Within r2SCAN0, Ba$_7$Sr$_8$SbO$_2$(O$_2$)$_{15}$ [P1, triclinic] (remark: the magnetic order is undecided) is found to have a largest atomic moment of 0.84 μB and a magnetisation of 0.02 T.
Within r2SCAN+rVV10, GeNbSe$_6$ [C2/m, monoclinic] is found to have a largest atomic moment of 0.33 μB, a magnetisation of 0.00 T, a size of the spin polarisation at Fermi level of 0.00 % and a lead of parallel spins over the best other order of -7 meV per magnetic atom.
Within r²SCAN, GdHg$_2$ [P6/mmm, hexagonal] (remark: the magnetic order is undecided) is found to have a largest atomic moment of 7.33 μB, a magnetisation of 0.00 T, a size of the spin polarisation at Fermi level of 0.00 % and a lead of parallel spins over the best other order of -3 meV per magnetic atom.
ScFe$_3$Si$_2$ [P6/mmm, hexagonal] was studied in r²SCAN, where its largest atomic moment equals 2.21 μB, its magnetisation equals 0.00 T, its size of the spin polarisation at Fermi level equals 0.00 % and its lead of parallel spins over the best other order equals -81 meV per magnetic atom.
ZnNi$_2$WO$_6$ [R3, rhombohedral] was studied in r²SCAN, where its largest atomic moment equals 1.60 μB, its magnetisation equals 0.00 T and its lead of parallel spins over the best other order equals -27 meV per magnetic atom.
NiIn8Ga7Sb16 [Fmm2] was studied in r2SCAN+rVV10, where its largest atomic moment equals 0.88 μB, its magnetisation equals 0.00 T, its size of the spin polarisation at Fermi level equals 0.00 % and its lead of parallel spins over the best other order equals -11 meV per magnetic atom.
Within r²SCAN, Sc$_4$FeGa$_{12}$ [Im$\bar{3}$m, cubic] is found to have a largest atomic moment of 2.02 μB, a magnetisation of 0.07 T, a size of the spin polarisation at Fermi level of 38 % and a lead of parallel spins over the best other order of 29 meV per magnetic atom.
Within r²SCAN, Mg$_{31}$ReC$_{48}$ [Cm, monoclinic] (remark: the magnetic order is undecided) is found to have a largest atomic moment of 0.48 μB, a magnetisation of 0.01 T and a lead of parallel spins over the best other order of 0.0 meV per magnetic atom.
Within r²SCAN, Fe$_2$Co$_3$Si [P$\bar{3}$m1, trigonal] is found to have a largest atomic moment of 3.11 μB, a magnetisation of 1.90 T, a size of the spin polarisation at Fermi level of 34 % and a lead of parallel spins over the best other order of 108 meV per magnetic atom.
Ni3Cu4Zn [C2/m] was studied in r2SCAN+rVV10 (remark: the magnetic order is undecided), where its largest atomic moment equals 0.22 μB, its magnetisation equals 0.07 T, its size of the spin polarisation at Fermi level equals 19 % and its lead of parallel spins over the best other order equals -1 meV per magnetic atom.
Tl$_2$MoI$_6$ [R$\bar{3}$, rhombohedral] was studied in r2SCAN+rVV10, where its largest atomic moment equals 1.87 μB, its magnetisation equals 0.07 T, its size of the spin polarisation at Fermi level equals 100 % and its lead of parallel spins over the best other order equals 22 meV per magnetic atom.
Ni$_6$CuAl [Fm$\bar{3}$m, cubic] was studied in r²SCAN, where its largest atomic moment equals 0.53 μB, its magnetisation equals 0.39 T, its size of the spin polarisation at Fermi level equals 50 % and its lead of parallel spins over the best other order equals 43 meV per magnetic atom.
Within r2SCAN+rVV10, Mg$_2$GaCr$_3$S$_8$ [R$\bar{3}$m, rhombohedral] is found to have a largest atomic moment of 2.77 μB, a magnetisation of 0.00 T and a lead of parallel spins over the best other order of -10 meV per magnetic atom.
Ba$_2$CeMnO$_5$ [Imma, orthorhombic] was studied in r2SCAN+U, where its largest atomic moment equals 3.86 μB, its magnetisation equals 0.00 T and its lead of parallel spins over the best other order equals -58 meV per magnetic atom.
Ga$_8$Ta$_7$MoF$_{48}$ [P1, triclinic] was studied in r²SCAN (remark: the magnetic order is undecided), where its largest atomic moment equals 0.50 μB, its magnetisation equals 0.01 T and its lead of parallel spins over the best other order equals 0.0 meV per magnetic atom.
Fe$_6$Ga$_2$Al [C2/m, monoclinic] was studied in r²SCAN, where its largest atomic moment equals 2.70 μB, its magnetisation equals 1.57 T, its size of the spin polarisation at Fermi level equals 12 % and its lead of parallel spins over the best other order equals 66 meV per magnetic atom.
LiAg$_3$Mn$_2$O$_6$ [C2/m, monoclinic] was studied in r2SCAN+U, where its largest atomic moment equals 2.69 μB, its magnetisation equals 0.00 T and its lead of parallel spins over the best other order equals -4 meV per magnetic atom.
Mn$_2$FeSn$_3$ [Cmmm, orthorhombic] was studied in r²SCAN, where its largest atomic moment equals 3.32 μB, its magnetisation equals 0.00 T, its size of the spin polarisation at Fermi level equals 0.00 % and its lead of parallel spins over the best other order equals -8 meV per magnetic atom.
Within r²SCAN, MoPd$_7$ [I4/mmm, tetragonal] (remark: the magnetic order is undecided) is found to have a largest atomic moment of 0.54 μB, a magnetisation of 0.00 T, a size of the spin polarisation at Fermi level of 0.00 % and a lead of parallel spins over the best other order of -2 meV per magnetic atom.
Sr$_3$Mg$_8$Sc(PO$_4$)$_8$ [P3, trigonal] was studied in PBE0 (remark: the magnetic order is undecided), where its largest atomic moment equals 0.56 μB and its magnetisation equals 0.02 T.
Within r²SCAN, Ca2MnPt2 [Immm] is found to have a largest atomic moment of 4.08 μB, a magnetisation of 0.00 T, a size of the spin polarisation at Fermi level of 0.00 % and a lead of parallel spins over the best other order of -37 meV per magnetic atom.
Within r²SCAN, V$_{12}$RhGe$_3$ [Fm$\bar{3}$, cubic] (remark: the magnetic order is undecided) is found to have a largest atomic moment of 0.26 μB, a magnetisation of 0.00 T, a size of the spin polarisation at Fermi level of 0.00 % and a lead of parallel spins over the best other order of 0.0 meV per magnetic atom.
Within r²SCAN, U3Ni4Si4 [Immm] is found to have a largest atomic moment of 2.13 μB, a magnetisation of 0.01 T, a size of the spin polarisation at Fermi level of 4 % and a lead of parallel spins over the best other order of -26 meV per magnetic atom.
CuZn$_{35}$O$_{36}$ [P3m1, trigonal] was studied in r²SCAN (remark: the magnetic order is undecided), where its largest atomic moment equals 0.67 μB, its magnetisation equals 0.01 T and its lead of parallel spins over the best other order equals 0.0 meV per magnetic atom.